Simulation summary

r²SCAN run on MAX-phase Ti2GaC finished: width of the spectral range with hyperbolic behavior = 0.00 eV, C*_ab = 3, L* value = 76, CIELAB red–green component = -1, b* = 3, plasma energy (minimum over polarisation directions) = 1.95 eV